Computed values

Calculations on Cl on C's site in C (space group Fd-3m) (charge -2, spin 1/2, about Cs symmetry, nucleus: C with 4 C at 1.48 to 1.56 Å, 1.48 Å from the atom with the most spin, mean of 2 alike) with r²SCAN on HSE06 geometries yield a N↑ − N↓ in the atom's Voronoi cell of -0.005 electrons.
Calculations on a free-standing (100) slab, 1.29 nm thick, of NiAl (space group #221) (9 atomic planes, both outermost planes Al, [011] transport at 300 K) with RPBE on rescaled r²SCAN geometries (remark: not checked against measurements) yield a ballistic conductance per width G/W at -0.2 eV relative to the Fermi level of 17.5 G₀/nm, a ballistic conductance per width G/W at -0.1 eV relative to the Fermi level of 16.1 G₀/nm, a ballistic conductance per width G/W at +0.1 eV relative to the Fermi level of 16.9 G₀/nm and a ballistic conductance per width G/W at +0.2 eV relative to the Fermi level of 17.6 G₀/nm.
Calculations on the reaction HCl(g) → HCl(surface, split or whole) on initially clean amorphous HfO2 after adsorption of 10.0 HCl/nm² (1.20 nm^2 surface supercell) with HSE06//r²SCAN+rVV10 (remark: not checked against measurements; a rebuilt layer, which a real surface needn't reach; one patch of a glass that a learned potential made) yield a ΔEr averaged over coverage from 0 to this value of -0.90 eV and a mean ΔE_rxn from 7.5 nm⁻² up to this coverage of -0.32 eV.
Calculations on the surface step Rh(CH2CHCH2)* + H* → Rh* + CH3CHCH2* on a Rh(211) surface with rev-vdW-DF2 yield a rhodium-carbon distance in the activated complex (bond being broken) of 3.08 Å, a transition-state C–H distance for the bond being formed of 1.40 Å, a ν_imag of the transition state (magnitude, slab frozen) of 557 cm^-1, a net Bader charge of the adsorbate at the transition state of -0.07 e and a ZPE correction to the forward barrier of 0.01 eV.
With HISS, we obtain for a vacancy of Si in α-quartz SiO2 (space group P3221) (net spin 0 μB at charge 0 and 1 μB at charge -1, in a metastable form at charge 0) (remark: may be a broken-symmetry spin state; one charge is never the lowest (negative U); such values missed their lab check) an energy released on relaxing charge state 0 from the equilibrium geometry of charge state -1 to its own of 2.22 eV and an energy released on relaxing charge state -1 from the equilibrium geometry of charge state 0 to its own of 1.72 eV.
Calculations on the gas-phase reaction SnH3(OEt) → SnH4 + MeCHO with transition-state theory on CCSD(T)//PBE0-D3(BJ) (remark: not checked against measurements) yield a log10 of the high-pressure-limit unimolecular rate constant k∞ in s⁻¹ at 200 °C of -11.2, a log10 of the high-pressure-limit unimolecular rate constant k∞ in s⁻¹ at 300 °C of -6.9 and a log10 of the high-pressure-limit unimolecular rate constant k∞ in s⁻¹ at 400 °C of -3.9.
With LAK on r²SCAN geometries, we obtain for F-substituted beta-Ga2O3 (C2/m, O-site fraction 1.11%, dopant concentration 6.3×10²⁰ cm⁻³) (ordered array of neutral impurities, 3 nearest-neighbor Ga of which 1 tetrahedral, pure host's r2SCAN lattice, local symmetry Cs, spin-orbit coupling neglected) (remark: the same calculation in HSE06 missed its lab check; another form is close in energy, and other methods may prefer it) a shift of the absorption onset to higher energy on filling the rigid bands of the undoped host with as many electrons of 0.828 eV, an optical effective mass of the undoped host in the rigid-band approximation at the same electron concentration of 0.393 m₀ and an unscreened plasma energy Ep for an equal density of conduction electrons in the frozen band structure of the undoped crystal of 1.49 eV.
With r²SCAN+rVV10, we obtain for a Zr atom (bonded to 3 N and 5 C) of gaseous (cyclopentadienyl)tris(dimethylamido)zirconium (ZrCp(NMe2)3) (single molecule in vacuum) a minimum bond distance r_min(Zr–N) of 2.06 Å, a longest Zr-N bond distance of 2.07 Å, a minimum bond distance r_min(Zr–C) of 2.54 Å and a longest Zr-C bond distance of 2.59 Å.
With ωB97M-V//r²SCAN+rVV10, we obtain for the H2O2/β-Si3N4(0001) adsorption system with site densities of 6.0 per nm² for NH2 and 6.0 per nm² for NH (molecular adsorbate, areal density 0.67 nm⁻²) (remark: not checked against measurements) an Ead (negative values indicate attraction to the surface) of -0.61 eV.
Calculations on a Zn atom (with a share of the trapped electrons; neighbours O at 1.92, 1.93 and 2.03 Å; nearest metal In at 2.65 Å; 4.23 Å from the defect) at interstitial H (charge -1; as a hydroxyl; nearest metals Ga at 2.5 Å, Zn at 2.6 Å, Zn at 2.7 Å, In at 2.7 Å and Zn at 2.8 Å) in amorphous InGaZnO4 (cooled at 270 K/ps) with r2SCAN (remark: a learned potential made the glass; it may ionize in a larger cell; metals trap two of the electrons, and in HSE06 such forms are almost never as stable as charge +1; includes a lasting rearrangement of the glass) yield an additional s electron count in the atom's sphere compared with its defect-free value of 0.06.
Calculations on the reaction Hf(NMe2)4 → Hf(NMe2)3* + NMe2* (Hf(NMe2)4 = tetrakis(dimethylamido)hafnium) at a full inhibitor layer of butylamine (bound by BuNH2 → C4H10N* + ½ H2; 6.1 per nm²) on bare W(110) (1.48 nm² cell) with optB88-vdW//r²SCAN+rVV10 (remark: not checked against measurements; a surface atom is drawn up, over an unknown barrier; from a constrained structure, not a true saddle) yield a transition-state energy relative to the separated reactants of 8.78 eV, an activation barrier relative to the adsorbed state of 9.56 eV and an ETS(inhibited) − ETS(uninhibited), each at its best site of 11.74 eV.
With scalar-relativistic r²SCAN, we obtain for a two-atom system of uncharged V and La in free space (lowest-energy spin-unrestricted solution found) an expectation value of the S² operator with the atoms 1.3 Å apart of 1.00, an expectation value of the S² operator with the atoms 1.4 Å apart of 1.00, an expectation value of the S² operator with the atoms 1.5 Å apart of 1.00, an expectation value of the S² operator with the atoms 1.6 Å apart of 1.00, an expectation value of the S² operator with the atoms 1.8 Å apart of 1.00 and an expectation value of the S² operator with the atoms 2 Å apart of 2.11.
Calculations on gaseous MoHCl3⁺ (cation of: trichlorohydridomolybdenum) with ωB97M-V//ωB97X-D3(BJ) yield a multiplicity of the electronic ground state of 2.
With rev-vdW-DF2, we obtain for *CH3CCHCCH → *CH3CCH + *CHC on the Si-terminated (111) facet of NiSi2 a C···C distance in the TS, breaking bond of 2.22 Å, a ν_imag of the transition state (magnitude, slab frozen) of 348 cm^-1, a net Bader charge of the adsorbate at the transition state of -2.68 e and a ZPE correction to the forward barrier of -0.11 eV.
With rev-vdW-DF2, we obtain for adsorbed SiH2F on Si-terminated NbSi2(10-12) a nearest-neighbour distance from adsorbate Si to surface Si of 2.33 Å, a minimum bond length from adsorbed-species silicon to surface niobium of 2.80 Å, a minimum bond length from adsorbed-species hydrogen to surface niobium of 2.00 Å, a F–Si bond distance in the adsorbate of 1.62 Å and a longest Si–H bond in the adsorbed species of 1.59 Å.
Calculations on a two-atom system of uncharged Zn and Ge in free space (zero of energy at infinitely separated atoms, lowest electronic state obtained) with scalar-relativistic r²SCAN (remark: not checked against measurements) yield a pair potential V(r) at r = 1.2 Å of 38.74 eV, a pair potential V(r) at r = 1.3 Å of 24.43 eV, a pair potential V(r) at r = 1.4 Å of 15.38 eV, a pair potential V(r) at r = 1.5 Å of 9.524 eV, a pair potential V(r) at r = 1.6 Å of 5.684 eV and a pair potential V(r) at r = 1.8 Å of 1.493 eV.
With r2SCAN, we obtain for the asymmetric 40.5° grain boundary (5 -14 3)/(-5 -13 6) (Σ23) in CsCl-type RhAl (remark: not checked against measurements) a grain boundary energy of 1.72 J/m2.
Calculations on a 4-atom Au cluster on bare Si(100), with buckled dimers (p(2×2)) with r²SCAN+rVV10 (remark: this method missed its lab check; reactions weren't searched for, so a lower one may exist) yield a relative energy of the surface-bond-cleaving geometry versus the lowest-lying intact geometry of -0.49 eV.
Calculations on C incorporated on the N sublattice in 2H-AlN (N↑ − N↓ equivalent to 1 μB at q = +4 and 0 μB at q = +3) with r2SCAN (remark: it has rearranged away from the named sites; one charge is never the lowest (negative U); the spin is unsure; a lower electronic state was found; an unsure charge correction; one charge would lose its carrier to a band; such energies were too low in their lab check) yield a vertical photoluminescence energy for electron capture at charge +4 of 3.82 eV and a vertical hole photoionization energy of the defect in charge state +4 of 1.08 eV.
Calculations on the first transition state in the aqueous cleavage of the Si-H bond of SiH(GeH3)2-H (a cluster model of SiGe) by HF2⁻ (3 further explicit waters, etchant at 1 mol/L, associative path; at this point: Si-F forms) with ωB97M-V/SMD//B3LYP-D4 yield a WBI(Si–H_leaving) of 0.93, an IAO-derived charge of the silicon center of 0.50 e, an IAO partial charge of the leaving hydrogen atom of -0.15 e and a bond order (Wiberg) of the nascent Si–F bond of 0.21.
With CCSD(T)//ωB97X-D3(BJ), we obtain for the SbBr2⁻ + O dissociation channel of electron attachment to an isolated SbOBr2 molecule (remark: not checked against measurements; a ground state's spin is unsure) a thermodynamic energy threshold E_thr at 0 K of 0.92 eV.
With LAK on r²SCAN geometries, we obtain for a Zn atom (bonded to 5 O; 2.06 Å from the defect) at an O vacancy holding one H (charge -1; as H on metal; the missing O was bonded to 2 In and 2 Zn; nearest metals Ga at 1.6 Å, In at 1.6 Å, Zn at 2.1 Å, Ga at 3.2 Å and Zn at 3.4 Å) in amorphous InGaZnO_x (In/Ga/Zn molar ratio 3/1/1) (remark: such values missed their lab check; a learned potential made the glass; it may ionize in a larger cell; metals trap two of the electrons, and in HSE06 such forms are almost never as stable as charge +1) a QCC C_Q for Zn-67 of -36.0 MHz.
With a collision-limit estimate on ωB97M(2)//PBE0-D3(BJ), we obtain for the gas-phase reaction Hf(NMe2)3(NEt2) → Hf(NMe2)3 + NEt2 (remark: not checked against measurements) a log10 of the upper-bound first-order rate constant (s⁻¹) in the high-pressure limit at 200 °C of -24.1, a log10 of the upper-bound first-order rate constant (s⁻¹) in the high-pressure limit at 300 °C of -16.4 and a log10 of the upper-bound first-order rate constant (s⁻¹) in the high-pressure limit at 400 °C of -11.0.
Calculations on the first transition state in the aqueous oxidation of the Ge-Si bond of Ge(SiH3)2(OH)-SiH3 (a cluster model of SiGe) by peracetic acid (3 further explicit waters, etchant at 1 mol/L, multistep oxidation; at this point: Si-O forms) with ωB97M-V/SMD//B3LYP-D4 (remark: the vibrations don't confirm a saddle) yield a WBI(Ge–Si_leaving) of 0.96, an IAO-derived charge of the germanium center of 0.27 e and an IAO partial charge of the leaving silicon atom of 0.48 e.